{"compound": "PuZnPd", "space_group": "Imma", "method": "LDA", "remark": "doubtful: it includes the strain energy of another functional's geometry", "ΔH_mix relative to PuZn2 (Fd-3m) and PuPd2 (Fd-3m) [meV per atom]": -55.41}